When the (001) surface of Co2C in Pnnm (7.1 Å film) is calculated with LDA, the density of states within about 0.2 eV of the Fermi energy is 1.454 states/eV per atom.
When the (100) surface of ZnSnO3 in C2/m (6.3 Å film) is calculated with PBE, the surface energy per unit area is 0.6 J m⁻².
We ran LDA on the point defect As_Te in MnTe₂ (manganese ditelluride) in #205 (sublattice concentration 1/16) and found that its lattice constant a is 6.191 Å, its ⟨d⟩ from the doped site to its 3 NNs is 2.473 Å and its relative change in mean atomic volume is -1.009 %.
We ran r²SCAN on the neutral point defect Hg_Ga (site 1 of 2) in defect chalcopyrite mercury gallium selenide (35-atom supercell) and found that its average outward displacement of the defect's nearest neighbors is 0.218 Å and its maximum atomic displacement in the host lattice is 0.235 Å.
When SeTe₃Zn₄ in #215 is calculated with Stillinger-Weber (force field), the B_0 is 64 GPa.
We ran SevenNet-l3i5 (machine-learned potential) on the neutral point defect Vac_Ge (site 2 of 3) in CGe₃Si₄ in #160 (32-atom host supercell, chemical potentials taken from the elemental phases) and found that its E_form is 1.6 eV.
We ran r²SCAN on a sheet of TaPtS4 and found that its Γ-point frequency of the computational cell's topmost phonon branch is 355.4 cm⁻¹.
We ran HSE06@PBE on a sheet of InGaSSe in R3m (2 layers) (remark: doubtful) and found that its IP is 6.6 eV.
We ran r²SCAN on the neutral point defect Geᵢ in GeN₄Si₂ in #1 (28-atom host supercell, chemical potentials taken from the elemental phases) and found that its E_form is 5.1 eV.
When Al₅As₃P₂ in #8 is calculated with PBEsol, the heat of formation is -0.5 eV/atom.
We ran r²SCAN on BaCuO₃Sr(100) in #59 (7.4 Å thick film) and found that its density of states within about 0.2 eV of the Fermi energy is 0.198 states/eV per atom, its spin polarization near the Fermi level is 42.23 % and its maximum local spin moment is 0.145 Bohr magnetons.
We ran PBE on B₂FeV(010) in #38 (7.5 Å thick film) and found that its calculated bandgap energy is 0.0 eV.
When Li₆O₈PV in #6 is calculated with PBE+U (remark: doubtful), the orientationally averaged effective hole mass (harmonic average) is 3.123 m_0.
When a freestanding sheet of PtSSe in #11 (1-layer-thick film) is calculated with LDA (remark: doubtful: it includes the strain energy of another functional's geometry), the heat of formation is -0.4 eV/atom.
We ran PBE on a neutral Mg vacancy (site 2 of 2) in Mg2ZrTiS6 in R3 (40-atom cell) and found that its average outward displacement of the defect's nearest neighbors is 0.066 Å and its maximum atomic displacement in the host lattice is 0.165 Å.
When AgInNaY(110) in #99 (5.1 Å thick film) is calculated with PET-OMat-S (machine-learned potential), the surface energy per unit area is 0.5 J m⁻².
When a freestanding sheet of Se₃Te₅Ti₂Zr₂ is calculated with HSEsol (remark: doubtful: it includes the strain energy of another functional's geometry), the ΔE_mix vs. isostructural 2D ZrTiSe₄ and 2D ZrTiTe₄ is 4.619 meV atom⁻¹.
When Al₃Pt in #221 is calculated with LDA, the calculated bandgap energy is 0.0 eV.
When GeIrPtSi(010) in #11 (7.3 Å thick film) is calculated with PBE, the E_vac − E_F is 4.7 eV.
We ran PBE on CrIrCoPb in F-43m and found that its magnetization M is 1.0 μ_B/atom.
When CsCl-type nickel monoaluminide(110) (12.1 Å thick film) is calculated with RPBE, the density of states within about 0.2 eV of the Fermi energy is 0.474 states/eV per atom.
We ran LDA on GaInSb₂ in #8 and found that its V/N is 31 A^3/atom.
When the neutral point defect Vac_Si (site 8 of 8) in GeSi₂ in #8 (36-atom simulation cell, Ge-rich chemical potentials) is calculated with MACE-MPA-0 (machine-learned potential), the E_form is 2.4 eV.
When the (11-20) surface of Pb2SeTe in R-3m (6.6 Å film) is calculated with PET-OMAD-S (machine-learned potential), the surface energy per unit area is 0.6 J m⁻².
When a neutral Si vacancy in stishovite (SiO2) in P42/mnm (24-atom cell) is calculated with PBE (remark: doubtful: the moment doesn't fit the electron count, so bands are partly filled on this k-mesh), the net spin magnetic moment per cell is 3.147 Bohr magnetons and the maximum local spin moment is 0.332 Bohr magnetons.
We ran PBEsol on the neutral point defect Vac_Tl in Li₃Te₃Tl in #221 (28-atom host supercell, chemical potentials taken from the elemental phases) and found that its E_form is 1.5 eV.
We ran SCAN on Mg₄O₅Zn(100) in #12 (4.3 Å thick film) and found that its IP is 4.5 eV.
We ran r2SCAN+D3(BJ) on GaInSe₂ in #186 (with -1.5% equibiaxial strain applied parallel to (0001)) and found that its calculated largest spacing between adjacent energy levels near the Fermi level is 1.181 eV and its calculated energy gap between occupied and unoccupied states is 1.181 eV.
When the (001) surface of C49 TiSi2 in Cmcm (3.6 Å film) is calculated with r2SCAN+rVV10 (remark: doubtful), the density of states within about 0.2 eV of the Fermi energy is 0.617 states/eV per atom.
We ran vdW-DF on a freestanding sheet of GaInS₂ in #160 (1-layer-thick film) and found that its calculated bandgap energy is 2.2 eV.
When the (112̄0) surface plane of LiAlS₂ (lithium aluminum disulfide) in #160 (7.5 Å thick film) is calculated with SevenNet-0 (machine-learned potential), the surface energy per unit area is 0.3 J m⁻².
We ran PBEsol on the point defect Ta_Th in Ga₂Th in #191 (sublattice concentration 1/8) and found that its energy of substitution is 3.3 eV.